Computed values

Crystal, Space group, Functional, Calculated energy gap [eV]
orthorhombic CaSr2F6, "Immm, orthorhombic", optB88-vdW, 6.80
LaYHgZn, F-43m, DFT-r2SCAN, 0.00
cubic Ti3Te, "Pm-3m, cubic", HISS, 0.00
CaMg2BiAs, P3m1, DFT-HSE06, 1.18